Relaxed structures from a DFT study of the reaction OMe* → H2C=O* + H* (ligand's decomposition on a metal; following MeOH → OMe* + H) on bare Ta(110)

They can include metastable forms and reference structures, such as a clean host or a free molecule. Learned potentials proposed many of the starting structures, and made any amorphous part.

A slab (CH3OTa64), relaxed in r2SCAN+rVV10 with the first 32 atoms held:
69
Lattice="11.4097 0 0 -3.8032 10.7572 0 0 0 22.5" pbc="T T F"
Ta 0.951 1.345 6
Ta 3.803 1.345 6
Ta 6.656 1.345 6
Ta 9.508 1.345 6
Ta 0 4.034 6
Ta 2.852 4.034 6
Ta 5.705 4.034 6
Ta 8.557 4.034 6
Ta -0.951 6.723 6
Ta 1.902 6.723 6
Ta 4.754 6.723 6
Ta 7.606 6.723 6
Ta -1.902 9.412 6
Ta 0.951 9.412 6
Ta 3.803 9.412 6
Ta 6.656 9.412 6
Ta 0 0 8.329
Ta 2.852 0 8.329
Ta 5.705 0 8.329
Ta 8.557 0 8.329
Ta -0.951 2.689 8.329
Ta 1.902 2.689 8.329
Ta 4.754 2.689 8.329
Ta 7.606 2.689 8.329
Ta -1.902 5.379 8.329
Ta 0.951 5.379 8.329
Ta 3.803 5.379 8.329
Ta 6.656 5.379 8.329
Ta -2.852 8.068 8.329
Ta 0 8.068 8.329
Ta 2.852 8.068 8.329
Ta 5.705 8.068 8.329
Ta 0.943 1.347 10.65
Ta 9.504 1.345 10.638
Ta 6.64 1.356 10.649
Ta 2.847 4.041 10.65
Ta 5.701 4.038 10.649
Ta 8.562 4.028 10.64
Ta -0.943 6.721 10.64
Ta 1.9 6.727 10.638
Ta 4.753 6.724 10.649
Ta 7.613 6.719 10.645
Ta -1.907 9.415 10.65
Ta 0.935 9.423 10.649
Ta 6.654 9.413 10.649
Ta 3.789 1.355 10.65
Ta 0.004 4.032 10.654
Ta 3.795 9.418 10.674
Ta 2.821 0.03 12.899
Ta 8.551 0.025 12.934
Ta 5.627 0.055 12.897
Ta 1.872 2.71 12.891
Ta 4.715 2.71 12.898
Ta 7.586 2.704 12.868
Ta 10.449 2.661 12.88
Ta -1.889 5.37 12.876
Ta 0.974 5.398 12.88
Ta 3.81 5.401 12.898
Ta 6.675 5.369 12.887
Ta 5.768 8.023 12.855
Ta -2.836 8.052 12.887
Ta -0.021 8.083 12.869
Ta 2.827 8.066 12.934
Ta 7.588 10.744 12.898
O 3.306 9.764 14.216
C 3.257 9.803 15.668
H 3.212 8.779 16.042
H 4.155 10.302 16.034
H 2.367 10.355 15.97

A slab (CH3OTa64), relaxed in r2SCAN+rVV10 with the first 32 atoms held:
69
Lattice="11.4097 0 0 -3.8032 10.7572 0 0 0 22.5" pbc="T T F"
Ta 0.951 1.345 6
Ta 3.803 1.345 6
Ta 6.656 1.345 6
Ta 9.508 1.345 6
Ta 0 4.034 6
Ta 2.852 4.034 6
Ta 5.705 4.034 6
Ta 8.557 4.034 6
Ta -0.951 6.723 6
Ta 1.902 6.723 6
Ta 4.754 6.723 6
Ta 7.606 6.723 6
Ta -1.902 9.412 6
Ta 0.951 9.412 6
Ta 3.803 9.412 6
Ta 6.656 9.412 6
Ta 0 0 8.329
Ta 2.852 0 8.329
Ta 5.705 0 8.329
Ta 8.557 0 8.329
Ta -0.951 2.689 8.329
Ta 1.902 2.689 8.329
Ta 4.754 2.689 8.329
Ta 7.606 2.689 8.329
Ta -1.902 5.379 8.329
Ta 0.951 5.379 8.329
Ta 3.803 5.379 8.329
Ta 6.656 5.379 8.329
Ta -2.852 8.068 8.329
Ta 0 8.068 8.329
Ta 2.852 8.068 8.329
Ta 5.705 8.068 8.329
Ta 0.943 1.346 10.648
Ta 9.505 1.345 10.639
Ta 6.64 1.355 10.648
Ta 2.848 4.041 10.649
Ta 5.701 4.037 10.65
Ta 8.563 4.028 10.64
Ta -0.943 6.721 10.64
Ta 1.9 6.726 10.639
Ta 4.753 6.725 10.648
Ta 7.614 6.718 10.646
Ta 0.936 9.423 10.648
Ta 6.654 9.413 10.648
Ta 3.789 1.355 10.65
Ta 0.003 4.031 10.654
Ta -1.906 9.415 10.65
Ta 3.795 9.419 10.675
Ta 2.821 0.029 12.9
Ta 8.551 0.023 12.937
Ta 5.627 0.054 12.897
Ta 1.874 2.709 12.888
Ta 4.716 2.709 12.9
Ta 7.586 2.702 12.866
Ta 10.45 2.661 12.883
Ta -1.888 5.371 12.875
Ta 0.974 5.396 12.882
Ta 3.81 5.402 12.896
Ta 6.676 5.367 12.889
Ta 5.769 8.023 12.852
Ta -2.835 8.053 12.889
Ta -0.019 8.082 12.867
Ta 2.831 8.067 12.937
Ta 7.587 10.743 12.895
O 3.299 9.77 14.223
C 3.268 9.79 15.676
H 7.162 0.068 16.008
H 4.1 9.193 16.05
H 2.317 9.37 16.006

A slab (CH3OTa64), relaxed in r2SCAN+rVV10 with the first 32 atoms held:
69
Lattice="11.4097 0 0 -3.8032 10.7572 0 0 0 22.5" pbc="T T F"
Ta 0.951 1.345 6
Ta 3.803 1.345 6
Ta 6.656 1.345 6
Ta 9.508 1.345 6
Ta 0 4.034 6
Ta 2.852 4.034 6
Ta 5.705 4.034 6
Ta 8.557 4.034 6
Ta -0.951 6.723 6
Ta 1.902 6.723 6
Ta 4.754 6.723 6
Ta 7.606 6.723 6
Ta -1.902 9.412 6
Ta 0.951 9.412 6
Ta 3.803 9.412 6
Ta 6.656 9.412 6
Ta 0 0 8.329
Ta 2.852 0 8.329
Ta 5.705 0 8.329
Ta 8.557 0 8.329
Ta -0.951 2.689 8.329
Ta 1.902 2.689 8.329
Ta 4.754 2.689 8.329
Ta 7.606 2.689 8.329
Ta -1.902 5.379 8.329
Ta 0.951 5.379 8.329
Ta 3.803 5.379 8.329
Ta 6.656 5.379 8.329
Ta -2.852 8.068 8.329
Ta 0 8.068 8.329
Ta 2.852 8.068 8.329
Ta 5.705 8.068 8.329
Ta 0.958 1.34 10.635
Ta 9.515 1.347 10.622
Ta 2.857 4.032 10.636
Ta 5.706 4.038 10.646
Ta 8.553 4.03 10.649
Ta -0.954 6.723 10.648
Ta 1.894 6.719 10.624
Ta 6.648 1.347 10.653
Ta 3.806 1.351 10.657
Ta 0.005 4.031 10.654
Ta 4.75 6.73 10.652
Ta 7.607 6.719 10.656
Ta -1.904 9.411 10.653
Ta 0.951 9.431 10.657
Ta 3.795 9.416 10.657
Ta 6.647 9.413 10.667
Ta 2.828 0.02 12.896
Ta 8.602 0.046 12.916
Ta 10.442 2.634 12.881
Ta 1.883 2.699 12.879
Ta 4.727 2.726 12.909
Ta 7.557 2.723 12.879
Ta -1.837 5.324 12.87
Ta 1 5.402 12.88
Ta 3.815 5.373 12.874
Ta 6.689 5.385 12.924
Ta 2.78 8.041 12.922
Ta 8.545 8.016 12.924
Ta -0.041 8.092 12.852
Ta 5.688 8.077 12.944
Ta -3.761 10.75 12.878
Ta 5.662 0.08 12.95
H 7.074 7.095 13.995
O 3.072 9.636 14.28
C 4.496 9.447 14.637
H 4.61 8.514 15.21
H 4.772 10.268 15.324

A slab (CH3OTa64), relaxed in r2SCAN+rVV10 with the first 32 atoms held:
69
Lattice="11.4097 0 0 -3.8032 10.7572 0 0 0 22.5" pbc="T T F"
Ta 0.951 1.345 6
Ta 3.803 1.345 6
Ta 6.656 1.345 6
Ta 9.508 1.345 6
Ta 0 4.034 6
Ta 2.852 4.034 6
Ta 5.705 4.034 6
Ta 8.557 4.034 6
Ta -0.951 6.723 6
Ta 1.902 6.723 6
Ta 4.754 6.723 6
Ta 7.606 6.723 6
Ta -1.902 9.412 6
Ta 0.951 9.412 6
Ta 3.803 9.412 6
Ta 6.656 9.412 6
Ta 0 0 8.329
Ta 2.852 0 8.329
Ta 5.705 0 8.329
Ta 8.557 0 8.329
Ta -0.951 2.689 8.329
Ta 1.902 2.689 8.329
Ta 4.754 2.689 8.329
Ta 7.606 2.689 8.329
Ta -1.902 5.379 8.329
Ta 0.951 5.379 8.329
Ta 3.803 5.379 8.329
Ta 6.656 5.379 8.329
Ta -2.852 8.068 8.329
Ta 0 8.068 8.329
Ta 2.852 8.068 8.329
Ta 5.705 8.068 8.329
Ta 0.953 1.341 10.634
Ta 9.51 1.355 10.622
Ta 2.857 4.028 10.637
Ta 8.552 4.04 10.648
Ta 1.896 6.709 10.615
Ta -1.904 9.41 10.645
Ta 3.798 1.339 10.658
Ta 6.641 1.34 10.665
Ta 0 4.029 10.651
Ta 5.707 4.037 10.653
Ta -0.949 6.73 10.653
Ta 4.749 6.736 10.662
Ta 7.611 6.731 10.653
Ta 0.949 9.416 10.654
Ta 3.795 9.424 10.664
Ta 6.648 9.419 10.651
Ta 2.805 0.009 12.908
Ta 8.578 0.068 12.94
Ta 10.456 2.632 12.879
Ta 1.879 2.701 12.878
Ta 4.719 2.707 12.894
Ta 7.557 2.742 12.858
Ta -1.841 5.337 12.874
Ta 0.987 5.403 12.885
Ta 3.816 5.358 12.874
Ta 6.695 5.422 12.918
Ta 2.823 7.986 12.901
Ta 8.566 8.03 12.923
Ta -0.023 8.108 12.878
Ta 5.67 8.125 12.938
Ta -3.778 10.745 12.881
Ta 5.623 0.026 12.962
H 7.066 7.126 13.977
O 3.37 10.255 14.364
C 3.996 8.938 14.589
H 3.167 8.281 15.004
H 4.696 9.006 15.424

A slab (CH3OTa64), relaxed in r2SCAN+rVV10 with the first 32 atoms held:
69
Lattice="11.4097 0 0 -3.8032 10.7572 0 0 0 22.5" pbc="T T F"
Ta 0.951 1.345 6
Ta 3.803 1.345 6
Ta 6.656 1.345 6
Ta 9.508 1.345 6
Ta 0 4.034 6
Ta 2.852 4.034 6
Ta 5.705 4.034 6
Ta 8.557 4.034 6
Ta -0.951 6.723 6
Ta 1.902 6.723 6
Ta 4.754 6.723 6
Ta 7.606 6.723 6
Ta -1.902 9.412 6
Ta 0.951 9.412 6
Ta 3.803 9.412 6
Ta 6.656 9.412 6
Ta 0 0 8.329
Ta 2.852 0 8.329
Ta 5.705 0 8.329
Ta 8.557 0 8.329
Ta -0.951 2.689 8.329
Ta 1.902 2.689 8.329
Ta 4.754 2.689 8.329
Ta 7.606 2.689 8.329
Ta -1.902 5.379 8.329
Ta 0.951 5.379 8.329
Ta 3.803 5.379 8.329
Ta 6.656 5.379 8.329
Ta -2.852 8.068 8.329
Ta 0 8.068 8.329
Ta 2.852 8.068 8.329
Ta 5.705 8.068 8.329
Ta 0.957 1.344 10.646
Ta 9.52 1.348 10.627
Ta 2.848 4.034 10.638
Ta 5.696 4.041 10.648
Ta 8.55 4.037 10.643
Ta -0.951 6.715 10.638
Ta 1.896 6.722 10.629
Ta 4.751 6.727 10.649
Ta 7.602 6.721 10.647
Ta 6.649 1.347 10.657
Ta 3.807 1.35 10.651
Ta -0.002 4.029 10.65
Ta -1.899 9.408 10.658
Ta 0.957 9.428 10.654
Ta 3.806 9.409 10.653
Ta 6.655 9.412 10.668
Ta -0.019 8.077 12.85
Ta 2.863 0.03 12.897
Ta 8.633 0.042 12.937
Ta 5.676 0.061 12.946
Ta 10.431 2.639 12.911
Ta 1.874 2.707 12.884
Ta 4.701 2.708 12.914
Ta 7.537 2.747 12.872
Ta -1.889 5.357 12.877
Ta 0.969 5.391 12.873
Ta 3.81 5.378 12.871
Ta 6.658 5.397 12.905
Ta 8.56 8.007 12.897
Ta 2.8 8.054 12.921
Ta 5.718 8.059 12.938
Ta -3.714 10.714 12.878
H 8.919 1.777 13.967
O 3.15 9.652 14.28
C 4.567 9.43 14.641
H 4.686 8.365 14.97
H 4.794 10.036 15.525

A slab (CH3OTa64), relaxed in r2SCAN+rVV10 with the first 32 atoms held:
69
Lattice="11.4097 0 0 -3.8032 10.7572 0 0 0 22.5" pbc="T T F"
Ta 0.951 1.345 6
Ta 3.803 1.345 6
Ta 6.656 1.345 6
Ta 9.508 1.345 6
Ta 0 4.034 6
Ta 2.852 4.034 6
Ta 5.705 4.034 6
Ta 8.557 4.034 6
Ta -0.951 6.723 6
Ta 1.902 6.723 6
Ta 4.754 6.723 6
Ta 7.606 6.723 6
Ta -1.902 9.412 6
Ta 0.951 9.412 6
Ta 3.803 9.412 6
Ta 6.656 9.412 6
Ta 0 0 8.329
Ta 2.852 0 8.329
Ta 5.705 0 8.329
Ta 8.557 0 8.329
Ta -0.951 2.689 8.329
Ta 1.902 2.689 8.329
Ta 4.754 2.689 8.329
Ta 7.606 2.689 8.329
Ta -1.902 5.379 8.329
Ta 0.951 5.379 8.329
Ta 3.803 5.379 8.329
Ta 6.656 5.379 8.329
Ta -2.852 8.068 8.329
Ta 0 8.068 8.329
Ta 2.852 8.068 8.329
Ta 5.705 8.068 8.329
Ta 0.951 1.339 10.645
Ta 9.513 1.337 10.643
Ta 6.654 1.358 10.628
Ta -0.008 4.029 10.639
Ta 5.703 4.039 10.647
Ta -0.95 6.717 10.629
Ta 7.609 6.72 10.639
Ta -1.896 9.41 10.649
Ta 6.666 9.405 10.649
Ta 3.804 1.344 10.668
Ta 2.848 4.034 10.657
Ta 8.554 4.031 10.652
Ta 1.915 6.734 10.654
Ta 4.759 6.727 10.652
Ta 0.947 9.414 10.654
Ta 3.808 9.406 10.657
Ta 0.017 0.006 12.901
Ta 2.841 0.007 12.938
Ta 5.717 0.086 12.936
Ta 7.568 2.646 12.911
Ta 1.844 2.671 12.894
Ta 10.436 2.69 12.877
Ta 4.685 2.758 12.879
Ta -1.896 5.398 12.872
Ta 0.968 5.364 12.85
Ta 3.829 5.399 12.896
Ta 6.683 5.358 12.885
Ta 0.006 8.013 12.919
Ta 5.743 8.023 12.909
Ta -2.851 8.073 12.874
Ta 2.921 8.061 12.946
Ta 4.83 10.709 12.873
H 7.259 0.934 13.967
O 1.396 8.877 14.279
C 0.715 10.138 14.645
H -0.329 9.894 14.972
H 1.211 10.553 15.528
